Computed values

Formula; Case; Theory; Remark; Result
gaseous RuF3(OH); name: trifluoro(hydroxo)ruthenium; G0W0@ωB97X-D3(BJ)//ωB97X-D3(BJ); "not checked against measurements; a ground state's spin is unsure"; "binding energy of occupied level 13 counted down from the HOMO, degenerate levels counted once 16.2 eV; binding energy of occupied level 14 counted down from the HOMO, degenerate levels counted once 16.9 eV; binding energy of occupied level 15 counted down from the HOMO, degenerate levels counted once 17.2 eV; binding energy of occupied level 16 counted down from the HOMO, degenerate levels counted once 17.5 eV; binding energy of occupied level 17 counted down from the HOMO, degenerate levels counted once 18.2 eV; binding energy of occupied level 18 counted down from the HOMO, degenerate levels counted once 18.4 eV"
gaseous SiBr(OMe)3; name: bromotrimethoxysilane; G0W0@ωB97X-D3(BJ)//ωB97X-D3(BJ); not checked against measurements; "binding energy of occupied level 13 counted down from the HOMO, degenerate levels counted once 22.7 eV; binding energy of occupied level 14 counted down from the HOMO, degenerate levels counted once 23.2 eV; binding energy of occupied level 15 counted down from the HOMO, degenerate levels counted once 24.0 eV; binding energy of occupied level 16 counted down from the HOMO, degenerate levels counted once 31.4 eV; binding energy of occupied level 17 counted down from the HOMO, degenerate levels counted once 32.1 eV"
gaseous WO2(OtBu)2; name: bis(tert-butoxo)dioxotungsten; G0W0@ωB97X-D3(BJ)//ωB97X-D3(BJ); not checked against measurements; "binding energy of occupied level 13 counted down from the HOMO, degenerate levels counted once 13.8 eV; binding energy of occupied level 14 counted down from the HOMO, degenerate levels counted once 13.9 eV; binding energy of occupied level 15 counted down from the HOMO, degenerate levels counted once 13.9 eV; binding energy of occupied level 16 counted down from the HOMO, degenerate levels counted once 14.4 eV; binding energy of occupied level 17 counted down from the HOMO, degenerate levels counted once 14.6 eV; binding energy of occupied level 18 counted down from the HOMO, degenerate levels counted once 15.9 eV"
gaseous Mo(OEt); name: ethoxomolybdenum; G0W0@ωB97X-D3(BJ)//ωB97X-D3(BJ); not checked against measurements; "binding energy of occupied level 13 counted down from the HOMO, degenerate levels counted once 19.9 eV; binding energy of occupied level 14 counted down from the HOMO, degenerate levels counted once 23.6 eV; binding energy of occupied level 15 counted down from the HOMO, degenerate levels counted once 29.4 eV"
gaseous OsF2; name: osmium difluoride; G0W0@ωB97X-D3(BJ)//ωB97X-D3(BJ); not checked against measurements; binding energy of occupied level 13 counted down from the HOMO, degenerate levels counted once 36.3 eV
gaseous ZrCl3(NEt2); name: trichloro(diethylamido)zirconium; G0W0@ωB97X-D3(BJ)//ωB97X-D3(BJ); not checked against measurements; "binding energy of occupied level 13 counted down from the HOMO, degenerate levels counted once 19.4 eV; binding energy of occupied level 14 counted down from the HOMO, degenerate levels counted once 21.6 eV; binding energy of occupied level 15 counted down from the HOMO, degenerate levels counted once 23.4 eV; binding energy of occupied level 16 counted down from the HOMO, degenerate levels counted once 24.2 eV; binding energy of occupied level 17 counted down from the HOMO, degenerate levels counted once 24.9 eV; binding energy of occupied level 18 counted down from the HOMO, degenerate levels counted once 28.0 eV"
gaseous Pd(OH)(hfac); name: (hexafluoroacetylacetonato)(hydroxo)palladium; G0W0@ωB97X-D3(BJ)//ωB97X-D3(BJ); not checked against measurements; "binding energy of occupied level 13 counted down from the HOMO, degenerate levels counted once 16.4 eV; binding energy of occupied level 14 counted down from the HOMO, degenerate levels counted once 17.1 eV; binding energy of occupied level 15 counted down from the HOMO, degenerate levels counted once 17.2 eV; binding energy of occupied level 16 counted down from the HOMO, degenerate levels counted once 17.4 eV; binding energy of occupied level 17 counted down from the HOMO, degenerate levels counted once 18.0 eV; binding energy of occupied level 18 counted down from the HOMO, degenerate levels counted once 18.9 eV"
gaseous HfCp(OH)3; name: (cyclopentadienyl)trihydroxohafnium; G0W0@ωB97X-D3(BJ)//ωB97X-D3(BJ); not checked against measurements; binding energy of occupied level 13 counted down from the HOMO, degenerate levels counted once 29.4 eV